Calculated properties

triclinic Sn5Cd3Zn3GeAs12 (space group P1) / hybrid DFT (HSE06) (remark: doubtful: it includes the strain energy of another functional's geometry) / energy of mixing from ZnCdGe2As4 and ZnCdSn2As4 in the P1 structure: 4.264 meV/atom